With r2SCAN, we obtain for substitutional Ru on the Al site (RuAl) in NiAs-type aluminium phosphide (space group P63/mmc) (1 in 18) a cell length a of 3.616 Å, a unit cell dimension c of 5.611 Å, a mean dopant–neighbour distance over the 6 closest atoms of 2.473 Å and a per-atom volume change ΔV/V_0 of -0.672 %. With r2SCAN, we obtain for Mo1 Pd1 W2 (space group P4/nmm) a cell length a of 3.204 Å, a unit cell dimension c of 12.10 Å, a density of 15.24 g/cm^3, an average nearest-neighbor distance of 2.711 Å and an average bond length from W to its 14 closest atoms of 2.912 Å. Calculations on substitutional Fe on the Nb site (FeNb) in Nb3 S4 (space group P63/m) (8.33% Fe) with r2SCAN yield a cell length a of 9.631 Å, a unit cell dimension c of 3.398 Å, a mean dopant–neighbour distance over the 8 closest atoms of 2.601 Å and a per-atom volume change ΔV/V_0 of 0.066 %. With PBEsol, we obtain for As2 Ga4 In1 Sb3 (space group Cm) a cell length a of 7.360 Å, a lattice constant b of 21.30 Å and a unit cell dimension c of 4.249 Å. Calculations on Mo1 O12 Sc6 (space group R-3) with HSE06 yield a cell length a of 9.216 Å and a unit cell dimension c of 8.715 Å. Calculations on substitutional vanadium on the Ta site (site 2 of 2) in C5 Ta4 Ti1 (space group R-3m) (1 in 16) with r2SCAN yield a cell length a of 3.133 Å, a unit cell dimension c of 38.26 Å, a mean dopant–neighbour distance over the 6 closest atoms of 2.196 Å and a per-atom volume change ΔV/V_0 of -0.801 %. Calculations on Au substituting for Rh (site 1 of 3) in IrRh5Pt4 (space group P4/mmm) (20% Au) with r2SCAN yield a cell length a of 2.744 Å, a unit cell dimension c of 19.68 Å, a mean dopant–neighbour distance over the 12 closest atoms of 2.857 Å and a per-atom volume change ΔV/V_0 of 2.693 %. With r2SCAN, we obtain for Hg substituting for Al in Ti3ZnAl (space group C2/c) (1 in 6) a cell length a of 3.967 Å, a lattice constant b of 20.48 Å, a unit cell dimension c of 3.968 Å, a mean dopant–neighbour distance over the 12 closest atoms of 2.874 Å and a per-atom volume change ΔV/V_0 of 0.992 %. Calculations on substitutional In on the Al site (InAl) in monoclinic trisodium hexafluoroaluminate (1 in 4) with r2SCAN yield a cell length a of 5.401 Å, a lattice constant b of 5.660 Å, a unit cell dimension c of 9.480 Å, a mean dopant–neighbour distance over the 6 closest atoms of 2.064 Å and a per-atom volume change ΔV/V_0 of 3.968 %. Calculations on N1 V2 Zn1 (space group R-3m) with r2SCAN yield a cell length a of 2.861 Å, a unit cell dimension c of 19.48 Å, a density of 6.538 g/cm^3, an average nearest-neighbor distance of 2.162 Å and a min. internuclear distance of 1.974 Å. With r2SCAN, we obtain for C2 N2 Ta3 W1 (space group Pmm2) a cell length a of 2.868 Å, a lattice constant b of 2.952 Å, a unit cell dimension c of 10.26 Å, a density of 14.89 g/cm^3, an average nearest-neighbor distance of 2.216 Å and an average bond length from W to its 6 closest atoms of 2.216 Å. Calculations on PtSi3P2 (space group P1) with r2SCAN yield a cell length a of 8.398 Å, a lattice constant b of 9.198 Å and a unit cell dimension c of 9.583 Å. Calculations on substitutional Lu on the Sr site (LuSr) (8-fold site) in strontium hafnate (SrHfO3) (space group Cmcm) (1 in 8) with r2SCAN yield a cell length a of 8.066 Å, a lattice constant b of 8.174 Å, a unit cell dimension c of 8.221 Å, a mean dopant–neighbour distance over the 8 closest atoms of 2.530 Å and a per-atom volume change ΔV/V_0 of -0.951 %. With r2SCAN, we obtain for substitutional Al on the Pb site (AlPb) in Nb1 O6 Pb2 Ti1 (space group Fm-3m) (1 in 8) a cell length a of 7.985 Å, a mean dopant–neighbour distance over the 12 closest atoms of 2.864 Å and a per-atom volume change ΔV/V_0 of -0.447 %. Calculations on substitutional I on the Se site (ISe) (next to 2 Al) in Al1 La1 Se3 (space group C2/m) (1 in 18) with r2SCAN yield a cell length a of 12.85 Å, a lattice constant b of 9.429 Å, a unit cell dimension c of 4.433 Å, a mean dopant–neighbour distance over the 2 closest atoms of 3.138 Å and a per-atom volume change ΔV/V_0 of 0.802 %. With r2SCAN, we obtain for Mg3 N8 Si4 Zn1 (space group P1) a cell length a of 4.995 Å, a lattice constant b of 5.260 Å and a unit cell dimension c of 6.397 Å. Calculations on substitutional In on the Ag site (InAg) in Ag4 Mg1 Y3 (space group P4/mmm) (1 in 16) with r2SCAN yield a cell length a of 5.044 Å, a unit cell dimension c of 7.154 Å, a mean dopant–neighbour distance over the 14 closest atoms of 3.316 Å and a per-atom volume change ΔV/V_0 of 0.847 %. With r2SCAN, we obtain for substitutional Fe on the Pt site (FePt) in MnP-type platinum silicide (1 in 16) (remark: doubtful: the k-mesh, or the interpolation on it, may be too coarse) a cell length a of 5.554 Å, a lattice constant b of 3.583 Å and a unit cell dimension c of 5.961 Å. Calculations on substitutional N on the O site (NO) (3-fold site) in Cl4 H2 O2 Rb2 Se1 (space group Cmc21) (1 in 8) with r2SCAN yield a cell length a of 10.40 Å, a lattice constant b of 9.946 Å and a unit cell dimension c of 9.322 Å. With r2SCAN, we obtain for substitutional Li on the In site (LiIn) in inverse perovskite Sc3InN (1 in 8) a cell length a of 4.465 Å, a mean dopant–neighbour distance over the 12 closest atoms of 3.145 Å and a per-atom volume change ΔV/V_0 of 0.124 %. With r2SCAN, we obtain for Ba1 La1 Mn2 S5 (space group P4/mmm) (remark: not the ground state) a cell length a of 4.765 Å and a unit cell dimension c of 9.182 Å. With r2SCAN, we obtain for substitutional W on the Mo site (WMo) in Mo1 Pt2 (space group Cmcm) (1 in 12) a cell length a of 8.325 Å, a lattice constant b of 4.830 Å, a unit cell dimension c of 4.526 Å, a mean dopant–neighbour distance over the 12 closest atoms of 2.776 Å and a per-atom volume change ΔV/V_0 of 0.029 %. With r2SCAN, we obtain for an ultrathin sheet of Ag2 Cl6 Hf1 a cell length a of 6.729 Å and a thickness between the outermost atoms of 2.878 Å. Calculations on Zr substituting for Hf in Hf2PSe2 (space group R-3m) (1 in 14) with r²SCAN+D3(BJ) yield a cell length a of 3.697 Å, a unit cell dimension c of 27.60 Å, a mean dopant–neighbour distance over the 6 closest atoms of 2.659 Å and a per-atom volume change ΔV/V_0 of 0.151 %.